DFT results

Within GW (G0W0@PBEsol), B2NP (space group P3m1) is found to have a calculated band gap of 1.2 eV.
Within DFT-PBE, the (0001) surface of rhombohedral Sb (space group R-3m) (18.4 Å film) (remark: doubtful: the k-mesh, or the interpolation on it, may be too coarse) is found to have a density of states N(E) averaged over approximately E_F ± 0.2 eV of 0.104 states/eV per atom.
A (010) slab of Mo2AsP (space group Pmc21) (t_film = 12.8 Å) was studied in DFT (LDA), where its workfunction equals 3.8 eV.
Within DFT-PBEsol, a (010) slab of Ge5S2Te3 (space group Cm) (t_film = 8.0 Å) is found to have a ⟨d_NN⟩ of 2.578 Å, a separation of the film's two opposite outermost atomic planes of 6.480 Å and a shortest interatomic contact of 2.425 Å.
Within DFT (LDA), a (010) slab of CoFe2 (space group Cmmm) (t_film = 5.9 Å) is found to have a workfunction of 5.2 eV.
TiSn3S4Se4 (space group R3m) was studied in DFT-PBEsol, where its volume per atom equals 24 A^3/atom.
A (010) slab of C54-TiSi2 (t_film = 12.3 Å) was studied in DFT-PBEsol, where its density of states N(E) averaged over approximately E_F ± 0.2 eV equals 0.505 states/eV per atom.
A neutral N monovacancy (V_N) in Al2NP (space group R3m) (simulation box of 28 atoms) was studied in PBEsol+D3(BJ) (remark: doubtful: the moment doesn't fit the electron count, so bands are partly filled on this k-mesh), where its calculated highest occupied to lowest unoccupied eigenvalue gap equals 0.000 eV.
Within DFT-PBE, a (010) slab of AuCuSn2 (space group Imm2) (t_film = 10.5 Å) is found to have a surface formation energy of 0.9 J m-2.
A (001) slab of rock-salt MgS (space group Fm-3m) (t_film = 15.7 Å) was studied in DFT-PBEsol, where its calculated E_g (direct) equals 2.974 eV.
Within DFT-PBE, a (11-20) slab of Ni2Al5 (space group R-3m) (t_film = 5.7 Å) (remark: doubtful: the k-mesh, or the interpolation on it, may be too coarse) is found to have a density of states N(E) averaged over approximately E_F ± 0.2 eV of 0.624 states/eV per atom.
Ga3Al3As5P (space group Cm) was studied in PBE+D3(BJ), where its conduction-band effective mass equals 0.09 m_0.
A (101) slab of KFe2As2 (space group I4/mmm) (t_film = 7.2 Å) was studied in DFT-PBE, where its workfunction equals 3.9 eV.
SnSi2CGe2 (space group I-4m2) was studied in DFT-PBE (remark: doubtful: it includes the strain energy of another functional's geometry), where its formation energy per atom equals 0.4 eV atom⁻¹.
Within DFT-PBE, a neutral C interstitial in CuAlCr4S8 (space group F-43m) (28-atom cell) is found to have a M_tot per cell of 22 Bohr magnetons and a largest atomic spin magnetic moment of 2.899 Bohr magnetons.
Within DFT (LDA), an isolated sheet of WMoS4 (space group Pmmn) (number of layers: 3) is found to have an ionization potential of 5.3 eV.
Within DFT-r2SCAN, rutile-type CaBr2 (space group P42/mnm) is found to have a lattice parameter a of 6.814 Å and a c of 4.368 Å.
Within DFT-PBE, the (11-20) surface of theta-TaN (space group P-6m2) (8.8 Å film) (remark: doubtful: it includes the strain energy of another functional's geometry) is found to have a surface formation energy of 3.2 J m-2.
Hf2Si3GeN8 (space group Cm) was studied in DFT-PBEsol, where its conduction-band effective mass equals 0.38 m_0.
Within DFT-PBEsol, a (110)-cut slab of Ra (roughly 11 angstroms thick) is found to have a workfunction of 2.4 eV.
Within DFT-PBEsol, Ta substituting for Hf (site 2 of 4) in Hf4TiC2N3 (space group Cm) (1 in 12) is found to have a density of states N(E) averaged over approximately E_F ± 0.4 eV of 0.261 states/eV per atom.
Within DFT-PBE, a (010) slab of PdNiGeSi (space group Pmc21) (t_film = 6.1 Å) is found to have a density of states N(E) averaged over approximately E_F ± 0.2 eV of 0.532 states/eV per atom.
A neutral In monovacancy (V_In) (site 2 of 3) in In3AlN4 (space group Pm) (simulation box of 32 atoms) was studied in DFT-PBE, where its average outward relaxation of the first-neighbor shell around the defect equals 0.123 Å and its maximum host-atom displacement equals 0.248 Å.
Within DFT-PBE, a neutral O monovacancy (V_O) (site 3 of 3) in TiSi3O8 (space group C2/m) (simulation box of 36 atoms) is found to have a calculated widest gap in the density of states around E_F of 0.819 eV and a calculated highest occupied to lowest unoccupied eigenvalue gap of 0.728 eV.
Within LDA (VWN), a (110) slab of Sn4Ge3 (space group C2/m) (t_film = 8.0 Å) is found to have a calculated band gap of 0.0 eV.
Vanadium incorporated on the Si sublattice in TaSiC2 (space group P3m1) (substitution level 1/9) was studied in DFT-PBEsol, where its substitution energy equals 0.1 eV.
Within PBE+D3(BJ), Bi substituting for Sn (site 4 of 4) in ZrSn4S8Se2 (space group P3m1) (25% Bi) is found to have a lattice parameter a of 3.718 Å, a ⟨d_NN⟩ (dopant site, 6-fold coordination) of 2.773 Å and a relative variation of the volume per atom of 1.293 %.
Within DFT (LDA), Bi incorporated on the Ge sublattice (Bi_Ge) in Cd2SnGeO6 (space group R3) (substitution level 1/4) (remark: doubtful) is found to have a calculated widest gap in the density of states around E_F of 0.875 eV.
Within PBE+D3(BJ), Hf2ZrSe6 (space group P-3m1) is found to have a calculated highest occupied to lowest unoccupied eigenvalue gap of 0.141 eV.
ZnCd3Te4 (space group P-43m) was studied in DFT (LDA), where its lattice parameter a equals 6.304 Å.
Within DFT-PBEsol, a (110) slab of Pb4CdTe5 (space group I4/m) (t_film = 14.2 Å) is found to have a surface formation energy of 0.3 J m-2.
The (10-10) surface of hexagonal diamond Sn (space group P63/mmc) (4.0 Å film, hydrogen-capped) was studied in DFT-PBE, where its ionization potential equals 4.9 eV.